Relaxed structures from a DFT study of these cases:
- HfCl4 adsorbed on a full inhibitor layer of FC6H4NH2 (bound by FC6H4NH2 → C6H5NF* + ½ H2; 5.4 per nm²) on bare Cu(111)
- the reaction [C6H5FN]* + HfCl4 → Cl* + [C6H5FN]HfCl3 at a full inhibitor layer of FC6H4NH2 (bound by FC6H4NH2 → C6H5NF* + ½ H2; 5.4 per nm²) on bare Cu(111)
- HfCl4 adsorbed on a full inhibitor layer of FC6H4NH2 (bound by FC6H4NH2 → C6H5NF* + ½ H2; 5.4 per nm²), less one molecule per cell, on bare Cu(111)
- the reaction HfCl4 → HfCl3* + Cl* at a full inhibitor layer of FC6H4NH2 (bound by FC6H4NH2 → C6H5NF* + ½ H2; 5.4 per nm²), less one molecule per cell, on bare Cu(111)
- the reaction [C6H5FN]* + HfCl4 → Cl* + [C6H5FN]HfCl3 at a full inhibitor layer of FC6H4NH2 (bound by FC6H4NH2 → C6H5NF* + ½ H2; 5.4 per nm²), less one molecule per cell, on bare Cu(111)

They can include metastable forms and reference structures, such as a clean host or a free molecule. Learned potentials proposed many of the starting structures, and made any amorphous part.

A slab (C42ClCu108F7H35N7), relaxed in r2SCAN+rVV10 with the first 54 atoms held:
200
Lattice="13.0813 0 0 -6.5407 11.3288 0 0 0 30" pbc="T T F"
Cu 2.907 0 6
Cu 7.267 0 6
Cu 11.628 0 6
Cu 0.727 1.259 6
Cu 5.087 1.259 6
Cu 9.448 1.259 6
Cu -1.454 2.518 6
Cu 2.907 2.518 6
Cu 7.267 2.518 6
Cu 0.727 3.776 6
Cu 5.087 3.776 6
Cu 9.448 3.776 6
Cu -1.454 5.035 6
Cu 2.907 5.035 6
Cu 7.267 5.035 6
Cu -3.634 6.294 6
Cu 0.727 6.294 6
Cu 5.087 6.294 6
Cu -1.454 7.553 6
Cu 2.907 7.553 6
Cu 7.267 7.553 6
Cu -3.634 8.811 6
Cu 0.727 8.811 6
Cu 5.087 8.811 6
Cu -5.814 10.07 6
Cu -1.453 10.07 6
Cu 2.907 10.07 6
Cu 1.454 0 8.056
Cu 5.814 0 8.056
Cu 10.174 0 8.056
Cu -0.727 1.259 8.056
Cu 3.634 1.259 8.056
Cu 7.994 1.259 8.056
Cu 1.454 2.518 8.056
Cu 5.814 2.518 8.056
Cu 10.174 2.518 8.056
Cu -0.727 3.776 8.056
Cu 3.634 3.776 8.056
Cu 7.994 3.776 8.056
Cu -2.907 5.035 8.056
Cu 1.454 5.035 8.056
Cu 5.814 5.035 8.056
Cu -0.727 6.294 8.056
Cu 3.634 6.294 8.056
Cu 7.994 6.294 8.056
Cu -2.907 7.553 8.056
Cu 1.454 7.553 8.056
Cu 5.814 7.553 8.056
Cu -5.087 8.811 8.056
Cu -0.727 8.811 8.056
Cu 3.634 8.811 8.056
Cu -2.907 10.07 8.056
Cu 1.454 10.07 8.056
Cu 5.814 10.07 8.056
Cu 2.17 1.222 10.068
Cu 6.533 1.213 10.062
Cu 4.388 2.528 10.09
Cu 8.733 2.479 10.076
Cu 10.891 3.74 10.099
Cu 2.154 3.765 10.104
Cu 6.527 3.773 10.101
Cu 0.002 5.018 10.103
Cu 4.328 4.997 10.146
Cu -2.217 6.265 10.073
Cu 2.204 6.258 10.095
Cu 6.525 6.261 10.096
Cu 8.708 7.533 10.088
Cu 0.036 7.56 10.067
Cu 4.371 7.579 10.106
Cu -2.193 8.802 10.076
Cu 2.162 8.818 10.09
Cu -4.347 10.029 10.133
Cu 0.004 10.07 10.064
Cu 4.347 10.064 10.093
Cu -2.211 11.312 10.101
Cu 6.534 11.3 10.112
Cu 8.702 0.02 10.162
Cu 10.917 1.223 10.157
Cu -0.029 2.543 10.165
Cu 8.678 5.044 10.158
Cu 6.529 8.833 10.154
Cu 2.945 2.446 12.003
Cu 7.281 2.415 11.985
Cu -1.357 7.498 11.978
Cu 5.084 1.246 12.063
Cu 0.72 1.268 12.052
Cu 9.403 3.768 12.067
Cu -1.453 5.004 12.079
Cu 0.729 6.317 12.077
Cu 5.022 6.314 12.069
Cu 2.864 7.549 12.086
Cu 7.221 7.52 12.069
Cu -1.456 10.04 12.074
Cu 2.889 10.047 12.069
Cu 9.454 1.257 12.223
Cu 9.413 6.207 12.242
Cu -3.563 8.652 12.15
Cu 0.74 8.843 12.221
Cu -5.677 10.04 12.199
Cu 5.122 11.209 12.169
Cu -3.594 11.32 12.242
Cu 11.608 2.513 12.292
Cu 5.092 3.718 12.267
Cu 0.721 3.785 12.292
Cu 2.888 5.017 12.256
Cu 7.189 5.03 12.282
Cu 5.045 8.765 12.293
H 0.535 11.277 12.926
N 0.086 10.415 13.248
N 2.008 4.126 13.832
N -3.203 7.425 13.771
N -4.516 10.535 13.835
N 10.532 1.713 13.853
N 6.206 4.229 13.871
H -2.195 7.348 13.921
N 5.183 10.019 13.877
H 2.505 3.255 14.026
H 11.046 0.878 14.128
H 0.558 1.479 14.052
H 9.031 3.955 14.115
H 4.618 6.431 14.075
H -3.99 9.713 14.127
H 6.172 9.99 14.12
H 6.787 3.45 14.173
H 5.827 1.373 14.384
H 0.65 6.4 14.385
H 2.473 10.18 14.356
H 7.262 7.646 14.475
C -0.412 10.57 14.555
C 5.729 0.503 15.034
C 0.911 1.055 14.998
C 10.156 2.357 15.03
C 5.673 4.802 15.043
C 4.872 5.946 15.024
H -0.227 8.5 15.02
C -4.854 11.223 15.011
C 9.403 3.528 15.051
C 1.753 4.691 15.094
C -3.757 7.375 15.062
C 4.499 10.016 15.107
C 3.111 10.113 15.238
C 1.021 5.868 15.263
C 7.957 7.525 15.307
C -0.56 9.466 15.389
H -1.86 6.966 15.977
H -0.034 2.612 16.143
H 2.867 3.17 16.125
C 0.549 1.703 16.167
C 2.251 4.055 16.242
C 9.127 4.208 16.232
H 8.515 5.097 16.225
C 4.361 6.502 16.185
C -2.909 7.17 16.162
H 3.723 7.377 16.154
H 6.337 9.892 16.214
C 5.203 0.654 16.302
H 11.311 1.017 16.277
C 10.592 1.828 16.279
C 5.942 4.22 16.294
H -3.831 9.837 16.301
C 5.258 9.935 16.291
C -4.442 10.731 16.26
H 6.554 3.324 16.359
C 0.776 6.373 16.533
C 2.501 10.111 16.506
C 7.474 7.519 16.607
H 1.425 10.043 16.605
H 4.899 1.62 16.683
H 0.249 7.303 16.685
C -1.047 9.616 16.684
H 6.42 7.626 16.805
C -1.435 10.866 17.116
Cu 9.006 0.914 17.2
C 1.724 0.025 17.444
C 0.945 1.164 17.377
C 9.615 3.719 17.425
C 4.681 5.916 17.397
H -1.121 8.787 17.373
C 10.349 2.534 17.483
C 1.981 4.528 17.514
C 5.465 4.778 17.471
C -3.378 7.183 17.464
C 4.681 9.884 17.547
C 1.237 5.686 17.642
C 3.299 9.949 17.646
C 8.349 7.37 17.666
H -2.721 7.013 18.308
F -1.937 10.993 18.35
H 10.819 2.236 18.414
H 2.36 4.027 18.396
H 5.701 4.328 18.429
H 5.283 9.767 18.44
H -4.502 10.964 18.403
Cl 7.363 1.315 18.508
F 0.565 1.778 18.516
F 4.208 6.471 18.528
F 9.353 4.368 18.564
F 2.715 9.774 18.835
F 0.974 6.177 18.863
F 7.86 7.386 18.917

A molecule (C6Cl3FH5HfN), relaxed in r2SCAN+rVV10:
17
C6Cl3FH5HfN
N 1.592 -0.079 0.152
C 0.272 0.256 -0.177
C -0.796 -0.459 0.376
C -2.106 -0.141 0.054
C -2.344 0.901 -0.824
F -3.616 1.214 -1.138
C -1.314 1.631 -1.386
C -0.006 1.304 -1.06
H 2.254 0.541 -0.305
H -0.609 -1.273 1.069
H -2.937 -0.689 0.477
H -1.538 2.44 -2.068
H 0.811 1.867 -1.495
Hf 2.398 -1.513 1.292
Cl 4.686 -1.204 1.135
Cl 1.573 -1.244 3.442
Cl 1.68 -3.553 0.458

A slab (C42Cl4Cu108F7H35HfN7), relaxed in r2SCAN+rVV10 with the first 54 atoms held:
204
Lattice="13.0813 0 0 -6.5407 11.3288 0 0 0 30" pbc="T T F"
Cu 2.907 0 6
Cu 7.267 0 6
Cu 11.628 0 6
Cu 0.727 1.259 6
Cu 5.087 1.259 6
Cu 9.448 1.259 6
Cu -1.454 2.518 6
Cu 2.907 2.518 6
Cu 7.267 2.518 6
Cu 0.727 3.776 6
Cu 5.087 3.776 6
Cu 9.448 3.776 6
Cu -1.454 5.035 6
Cu 2.907 5.035 6
Cu 7.267 5.035 6
Cu -3.634 6.294 6
Cu 0.727 6.294 6
Cu 5.087 6.294 6
Cu -1.454 7.553 6
Cu 2.907 7.553 6
Cu 7.267 7.553 6
Cu -3.634 8.811 6
Cu 0.727 8.811 6
Cu 5.087 8.811 6
Cu -5.814 10.07 6
Cu -1.453 10.07 6
Cu 2.907 10.07 6
Cu 1.454 0 8.056
Cu 5.814 0 8.056
Cu 10.174 0 8.056
Cu -0.727 1.259 8.056
Cu 3.634 1.259 8.056
Cu 7.994 1.259 8.056
Cu 1.454 2.518 8.056
Cu 5.814 2.518 8.056
Cu 10.174 2.518 8.056
Cu -0.727 3.776 8.056
Cu 3.634 3.776 8.056
Cu 7.994 3.776 8.056
Cu -2.907 5.035 8.056
Cu 1.454 5.035 8.056
Cu 5.814 5.035 8.056
Cu -0.727 6.294 8.056
Cu 3.634 6.294 8.056
Cu 7.994 6.294 8.056
Cu -2.907 7.553 8.056
Cu 1.454 7.553 8.056
Cu 5.814 7.553 8.056
Cu -5.087 8.811 8.056
Cu -0.727 8.811 8.056
Cu 3.634 8.811 8.056
Cu -2.907 10.07 8.056
Cu 1.454 10.07 8.056
Cu 5.814 10.07 8.056
Cu 8.705 7.523 10.044
Cu 2.176 8.812 10.045
Cu 8.715 0.026 10.15
Cu 2.176 1.226 10.079
Cu 6.528 1.237 10.088
Cu 10.922 1.231 10.132
Cu 4.379 2.532 10.1
Cu 8.711 2.488 10.121
Cu 10.895 3.749 10.095
Cu 2.165 3.771 10.095
Cu 0.001 5.01 10.103
Cu 4.331 5.008 10.136
Cu 8.677 5.012 10.107
Cu 6.528 6.244 10.092
Cu -2.175 6.308 10.12
Cu 2.177 6.271 10.082
Cu -0.023 7.535 10.082
Cu 4.385 7.568 10.099
Cu -2.163 8.796 10.093
Cu 6.533 8.82 10.135
Cu -4.369 10.058 10.09
Cu -0.022 10.095 10.134
Cu 4.349 10.056 10.095
Cu 6.529 11.301 10.111
Cu -0.015 2.54 10.154
Cu 6.539 3.734 10.168
Cu -2.214 11.28 10.156
Cu 2.919 2.468 12.019
Cu 2.899 7.546 12.043
Cu -3.647 8.697 11.998
Cu 0.765 8.778 12.022
Cu 5.025 1.232 12.071
Cu 0.705 1.259 12.066
Cu 9.427 3.805 12.072
Cu -1.466 5.04 12.087
Cu 0.7 6.322 12.087
Cu 5.047 6.315 12.082
Cu 9.424 6.256 12.097
Cu 7.272 7.498 12.069
Cu 2.853 10.051 12.076
Cu 9.564 1.265 12.197
Cu 7.269 2.383 12.173
Cu 0.738 3.771 12.246
Cu 2.877 5.081 12.218
Cu 5.095 8.767 12.241
Cu -5.74 10.031 12.192
Cu 5.109 11.209 12.166
Cu -1.431 2.543 12.254
Cu 5.04 3.781 12.261
Cu 7.233 5.001 12.267
Cu -1.45 7.522 12.284
Cu -1.528 10.022 12.251
Cu -3.667 11.307 12.268
Cu 0.673 11.259 12.251
N 7.378 1.132 13.83
N 1.835 4.369 13.793
N 5.099 9.952 13.849
N 10.642 1.825 13.858
N 6.187 4.335 13.854
H 2.847 8.477 13.936
N -1.27 8.763 13.855
N -4.656 10.552 13.856
H 8.742 3.742 14.009
H 4.667 1.036 14.142
H 8.361 1.125 14.105
H 1.343 1.862 14.133
H 2.549 3.72 14.124
H 6.045 7.029 14.135
H -0.321 9.053 14.092
H 11.19 1.037 14.199
H 6.484 3.412 14.171
H -4.25 9.668 14.162
H 6.018 10.131 14.249
H -3.491 7.286 14.339
H -0.707 5.054 14.404
C 3.004 9.107 14.813
C 9.33 3.602 14.917
C 1.383 5.08 14.936
C 4.17 9.873 14.905
C 6.645 1.089 15.031
C 10.325 2.625 14.968
C 5.884 5.067 15.021
C 5.84 6.464 15.046
C -5.013 11.24 15.033
C 5.247 1.056 15.07
C 1.288 1.288 15.058
C 0.031 5.364 15.144
C -1.937 8.588 15.083
C -3.079 7.788 15.214
H 3.349 5.2 15.787
H 1.236 8.354 15.785
C 2.298 5.409 15.944
C 2.104 8.998 15.862
C 8.98 4.344 16.034
H 8.172 5.056 15.991
C 4.425 10.498 16.136
C 10.984 2.444 16.192
H 5.741 3.308 16.248
C 5.69 4.388 16.235
C 5.591 7.158 16.224
H 5.56 8.239 16.245
C -1.41 9.174 16.247
H -0.54 9.817 16.169
H 3.478 1.013 16.299
C 4.557 1.037 16.272
C 7.331 1.093 16.258
H 8.416 1.123 16.259
H 11.78 1.721 16.254
C 1.048 1.961 16.25
H 0.882 3.03 16.27
C -0.4 5.947 16.332
H -4.949 9.476 16.255
C -5.098 10.546 16.25
H 5.357 11.034 16.267
H -1.449 6.141 16.511
C -3.663 7.576 16.46
H 8.517 6.988 16.57
C 2.387 9.649 17.048
C 1.881 5.973 17.139
C 9.645 4.105 17.215
C 3.548 10.386 17.206
C 10.661 3.179 17.321
C 0.532 6.236 17.312
C 1.016 1.242 17.433
C 5.449 5.066 17.42
C 5.39 6.449 17.393
C 5.271 1.037 17.455
C 6.654 1.061 17.469
C -1.97 8.952 17.493
C -5.339 11.199 17.451
C -3.095 8.151 17.58
H 2.586 6.229 17.921
F 1.528 9.537 18.077
H 3.76 10.864 18.156
H 11.195 3.036 18.252
F 9.258 4.826 18.321
H 7.191 1.058 18.409
H 5.301 4.532 18.351
H -1.544 9.393 18.385
H -5.381 10.653 18.386
F 0.121 6.796 18.461
F 5.125 7.126 18.525
F 4.598 1.001 18.621
F 0.767 1.894 18.583
F -3.671 7.948 18.779
Cl 8.971 2.287 20.168
Cl -1.763 5.367 20.536
Cl 7.389 5.862 20.472
Hf 9.207 4.492 20.882
Cl 9.131 4.255 23.165

A slab (C42Cu108F7H35N7), relaxed in r2SCAN+rVV10 with the first 54 atoms held:
199
Lattice="13.0813 0 0 -6.5407 11.3288 0 0 0 27.5" pbc="T T F"
Cu 2.907 0 6
Cu 7.267 0 6
Cu 11.628 0 6
Cu 0.727 1.259 6
Cu 5.087 1.259 6
Cu 9.448 1.259 6
Cu -1.454 2.518 6
Cu 2.907 2.518 6
Cu 7.267 2.518 6
Cu 0.727 3.776 6
Cu 5.087 3.776 6
Cu 9.448 3.776 6
Cu -1.454 5.035 6
Cu 2.907 5.035 6
Cu 7.267 5.035 6
Cu -3.634 6.294 6
Cu 0.727 6.294 6
Cu 5.087 6.294 6
Cu -1.454 7.553 6
Cu 2.907 7.553 6
Cu 7.267 7.553 6
Cu -3.634 8.811 6
Cu 0.727 8.811 6
Cu 5.087 8.811 6
Cu -5.814 10.07 6
Cu -1.453 10.07 6
Cu 2.907 10.07 6
Cu 1.454 0 8.055
Cu 5.814 0 8.055
Cu 10.174 0 8.055
Cu -0.727 1.259 8.055
Cu 3.634 1.259 8.055
Cu 7.994 1.259 8.055
Cu 1.454 2.518 8.055
Cu 5.814 2.518 8.055
Cu 10.174 2.518 8.055
Cu -0.727 3.776 8.055
Cu 3.634 3.776 8.055
Cu 7.994 3.776 8.055
Cu -2.907 5.035 8.055
Cu 1.454 5.035 8.055
Cu 5.814 5.035 8.055
Cu -0.727 6.294 8.055
Cu 3.634 6.294 8.055
Cu 7.994 6.294 8.055
Cu -2.907 7.553 8.055
Cu 1.454 7.553 8.055
Cu 5.814 7.553 8.055
Cu -5.087 8.811 8.055
Cu -0.727 8.811 8.055
Cu 3.634 8.811 8.055
Cu -2.907 10.07 8.055
Cu 1.454 10.07 8.055
Cu 5.814 10.07 8.055
Cu 0.017 7.534 10.04
Cu 8.714 0.031 10.146
Cu 2.169 1.218 10.072
Cu 6.537 1.243 10.09
Cu 10.919 1.227 10.146
Cu 4.382 2.535 10.098
Cu 8.705 2.491 10.115
Cu 10.885 3.737 10.094
Cu 2.164 3.768 10.087
Cu 0.005 5.008 10.098
Cu 4.33 5 10.136
Cu -2.216 6.268 10.077
Cu 2.194 6.26 10.09
Cu 6.523 6.253 10.089
Cu 8.711 7.536 10.088
Cu 4.37 7.577 10.104
Cu -2.193 8.794 10.059
Cu 2.174 8.807 10.057
Cu 6.531 8.828 10.139
Cu -4.35 10.028 10.133
Cu 0.011 10.093 10.114
Cu 4.352 10.063 10.092
Cu -2.216 11.309 10.101
Cu 6.531 11.296 10.111
Cu -0.027 2.532 10.153
Cu 6.548 3.742 10.172
Cu 8.678 5.052 10.165
Cu 2.91 2.455 12.009
Cu -1.357 7.524 11.989
Cu 2.842 10.042 12.05
Cu 0.708 1.245 12.058
Cu 5.033 1.224 12.05
Cu 9.397 3.783 12.068
Cu -1.454 5.011 12.054
Cu 0.711 6.31 12.09
Cu 5.019 6.319 12.061
Cu 7.224 7.517 12.057
Cu 2.859 7.555 12.075
Cu -3.564 8.671 12.146
Cu 0.714 8.79 12.102
Cu -1.463 10.024 12.082
Cu 9.538 1.249 12.203
Cu 7.264 2.395 12.195
Cu 0.74 3.734 12.226
Cu 2.842 5.066 12.242
Cu 9.424 6.23 12.248
Cu -5.698 10.03 12.197
Cu 5.117 11.196 12.181
Cu 11.62 2.528 12.278
Cu 5.049 3.764 12.259
Cu 7.185 5.039 12.297
Cu 5.052 8.768 12.261
Cu -3.619 11.306 12.252
Cu 0.656 11.268 12.284
N 1.879 4.154 13.817
N -3.18 7.46 13.772
N -4.578 10.552 13.847
N 7.303 1.192 13.862
N 10.618 1.806 13.876
N 6.1 4.373 13.884
H -2.172 7.422 13.934
N 5.186 9.974 13.862
H 4.593 1.496 14.034
H 2.655 3.53 14.048
H 4.422 6.532 14.006
H 2.472 9.768 14.035
H 0.507 1.509 14.15
H 9.263 4.168 14.078
H -4.055 9.725 14.125
H 11.12 0.972 14.179
H 8.268 1.137 14.183
H 6.646 3.58 14.217
H 6.156 9.99 14.172
H -0.659 4.957 14.272
H 7.273 7.435 14.401
C 6.503 1.214 15.022
C 5.116 1.389 14.989
C 10.198 2.465 15.046
C 9.486 3.667 15.026
C 5.545 4.98 15.027
C 4.691 6.085 14.968
C 3.004 9.808 14.991
C 4.399 9.897 15.023
C -4.933 11.199 15.044
C 0.841 1.037 15.077
C 1.302 4.515 15.05
C -3.749 7.504 15.054
C -0.034 4.911 15.164
C 7.949 7.491 15.256
H 3.425 7.458 16.037
H -1.838 7.611 16.038
C 4.364 1.489 16.148
H 3.298 1.667 16.111
C 4.121 6.635 16.105
H 1.167 9.641 16.106
C 2.246 9.721 16.15
H 3.078 4.043 16.162
C 9.048 4.276 16.192
C 2.047 4.371 16.23
H 8.483 5.196 16.162
C -2.913 7.568 16.181
H 8.178 0.987 16.347
C 7.105 1.107 16.285
C 0.492 1.636 16.279
C 10.468 1.902 16.304
H -0.098 2.541 16.3
C 5.824 4.457 16.301
H -3.872 9.791 16.273
C 5.014 9.904 16.288
C -4.511 10.663 16.272
H 11.004 0.963 16.355
H 6.478 3.598 16.386
C -0.608 5.139 16.407
H 6.094 9.974 16.35
H -1.659 5.371 16.501
C 7.423 7.522 16.538
H 6.355 7.511 16.697
C 4.438 6.095 17.339
C 5.001 1.375 17.371
C 9.345 3.688 17.409
C 2.893 9.741 17.373
C 0.897 1.053 17.466
C 6.366 1.173 17.458
C 10.065 2.511 17.484
C 1.494 4.616 17.476
C 0.166 4.997 17.544
C 5.288 5.011 17.455
C -3.429 7.569 17.469
C 4.272 9.825 17.458
C -4.87 11.236 17.482
C 8.278 7.548 17.625
H -2.78 7.59 18.336
H 6.846 1.091 18.425
H 10.296 2.071 18.446
H 2.072 4.493 18.383
H 5.523 4.602 18.43
F 3.888 6.63 18.446
H 4.756 9.821 18.427
H -4.536 10.816 18.422
F 4.273 1.491 18.5
F 8.915 4.281 18.539
F 2.162 9.673 18.5
F 0.537 1.63 18.629
F -0.403 5.208 18.745
F 7.752 7.569 18.862

A slab (C42Cu108F7H35N7), relaxed in r2SCAN+rVV10 with the first 54 atoms held:
199
Lattice="13.0813 0 0 -6.5407 11.3288 0 0 0 27.5" pbc="T T F"
Cu 2.907 0 6
Cu 7.267 0 6
Cu 11.628 0 6
Cu 0.727 1.259 6
Cu 5.087 1.259 6
Cu 9.448 1.259 6
Cu -1.454 2.518 6
Cu 2.907 2.518 6
Cu 7.267 2.518 6
Cu 0.727 3.776 6
Cu 5.087 3.776 6
Cu 9.448 3.776 6
Cu -1.454 5.035 6
Cu 2.907 5.035 6
Cu 7.267 5.035 6
Cu -3.634 6.294 6
Cu 0.727 6.294 6
Cu 5.087 6.294 6
Cu -1.454 7.553 6
Cu 2.907 7.553 6
Cu 7.267 7.553 6
Cu -3.634 8.811 6
Cu 0.727 8.811 6
Cu 5.087 8.811 6
Cu -5.814 10.07 6
Cu -1.453 10.07 6
Cu 2.907 10.07 6
Cu 1.454 0 8.055
Cu 5.814 0 8.055
Cu 10.174 0 8.055
Cu -0.727 1.259 8.055
Cu 3.634 1.259 8.055
Cu 7.994 1.259 8.055
Cu 1.454 2.518 8.055
Cu 5.814 2.518 8.055
Cu 10.174 2.518 8.055
Cu -0.727 3.776 8.055
Cu 3.634 3.776 8.055
Cu 7.994 3.776 8.055
Cu -2.907 5.035 8.055
Cu 1.454 5.035 8.055
Cu 5.814 5.035 8.055
Cu -0.727 6.294 8.055
Cu 3.634 6.294 8.055
Cu 7.994 6.294 8.055
Cu -2.907 7.553 8.055
Cu 1.454 7.553 8.055
Cu 5.814 7.553 8.055
Cu -5.087 8.811 8.055
Cu -0.727 8.811 8.055
Cu 3.634 8.811 8.055
Cu -2.907 10.07 8.055
Cu 1.454 10.07 8.055
Cu 5.814 10.07 8.055
Cu 8.705 7.525 10.045
Cu 2.177 8.813 10.043
Cu 8.715 0.028 10.148
Cu 2.176 1.228 10.08
Cu 6.528 1.239 10.087
Cu 10.922 1.233 10.133
Cu 4.379 2.534 10.1
Cu 8.711 2.489 10.121
Cu 10.896 3.748 10.096
Cu 2.165 3.772 10.096
Cu 0.002 5.011 10.102
Cu 4.331 5.009 10.135
Cu 8.678 5.014 10.106
Cu 6.529 6.247 10.091
Cu -2.175 6.308 10.12
Cu 2.177 6.272 10.081
Cu -0.023 7.536 10.081
Cu 4.386 7.569 10.097
Cu -2.163 8.797 10.094
Cu 6.534 8.821 10.134
Cu -4.368 10.06 10.091
Cu -0.022 10.096 10.132
Cu 4.351 10.059 10.093
Cu 6.529 11.303 10.113
Cu -0.016 2.542 10.159
Cu 6.539 3.736 10.167
Cu -2.214 11.282 10.157
Cu 2.918 2.47 12.02
Cu 2.899 7.548 12.04
Cu -3.647 8.7 12.001
Cu 0.768 8.779 12.019
Cu 5.026 1.234 12.071
Cu 0.705 1.261 12.069
Cu 9.43 3.806 12.066
Cu -1.464 5.037 12.085
Cu 0.7 6.323 12.083
Cu 5.048 6.316 12.079
Cu 9.424 6.26 12.096
Cu 7.273 7.501 12.073
Cu 2.855 10.054 12.073
Cu 9.565 1.263 12.199
Cu 7.266 2.385 12.17
Cu 2.876 5.086 12.22
Cu 5.097 8.767 12.233
Cu -5.738 10.032 12.194
Cu -1.525 10.023 12.25
Cu 5.108 11.209 12.168
Cu 0.673 11.261 12.247
Cu -1.431 2.536 12.268
Cu 0.74 3.775 12.252
Cu 5.039 3.782 12.26
Cu 7.229 5.009 12.265
Cu -1.451 7.522 12.282
Cu -3.665 11.311 12.27
N 7.375 1.134 13.827
N 1.847 4.374 13.804
N -1.245 8.766 13.848
N 5.089 9.934 13.848
N 10.636 1.812 13.873
H 8.795 3.785 13.925
N 6.183 4.337 13.852
H 2.86 8.417 13.94
N -4.657 10.561 13.86
H 8.358 1.126 14.099
H 1.263 1.86 14.113
H 2.562 3.72 14.126
H -0.29 9.042 14.078
H 11.165 1.019 14.229
H 4.663 1.086 14.156
H 6.505 3.42 14.159
H 5.917 7.028 14.153
H -4.238 9.686 14.173
H 6.006 10.121 14.249
H -0.684 5.125 14.368
H -3.481 7.321 14.361
C 3.014 9.043 14.82
C 9.354 3.649 14.855
C 4.165 9.832 14.907
C 6.647 1.085 15.031
C 1.22 1.289 15.041
C 10.295 2.627 14.968
C 1.389 5.058 14.96
C 5.888 5.054 15.031
C -5.033 11.25 15.03
C 5.248 1.08 15.08
C 0.041 5.38 15.141
C 5.784 6.447 15.068
C -1.904 8.606 15.084
C -3.057 7.826 15.23
H 8.253 5.218 15.81
H 1.268 8.248 15.802
C 9.005 4.453 15.926
H 3.333 5.083 15.878
C 2.125 8.908 15.875
C 2.282 5.317 16.009
H -0.476 9.817 16.148
C 4.419 10.453 16.139
H 8.428 1.072 16.243
C 0.941 1.963 16.224
C 10.867 2.429 16.233
H 0.727 3.023 16.231
H 5.878 3.285 16.249
C 5.775 4.36 16.247
C -1.357 9.191 16.239
H 3.486 1.067 16.322
C 4.566 1.066 16.287
C 7.342 1.062 16.252
C -0.41 5.92 16.341
C 5.57 7.122 16.265
H 5.498 8.201 16.297
H -4.914 9.503 16.27
C -5.1 10.567 16.254
H 5.344 11.003 16.267
H 11.605 1.655 16.36
H -1.459 6.137 16.496
C -3.636 7.637 16.48
H 8.537 7.062 16.606
C 2.405 9.559 17.062
C 9.592 4.221 17.156
C 1.843 5.84 17.216
C 3.553 10.318 17.215
C 10.527 3.216 17.324
C 0.931 1.255 17.414
C 5.564 5.018 17.448
C 0.496 6.131 17.363
C 5.458 6.398 17.437
C -5.368 11.222 17.447
C 5.29 1.044 17.465
C 6.674 1.037 17.468
C -1.913 8.991 17.49
C -3.054 8.215 17.592
H 2.53 6.029 18.032
F 1.556 9.426 18.099
F 9.243 4.987 18.206
H 3.766 10.788 18.168
H 10.991 3.06 18.291
H 7.217 1.013 18.405
H 5.487 4.471 18.38
H -1.473 9.432 18.376
H -5.392 10.684 18.387
F 0.056 6.63 18.532
F 4.627 1.019 18.638
F 0.65 1.909 18.558
F 5.246 7.056 18.593
F -3.63 8.04 18.794
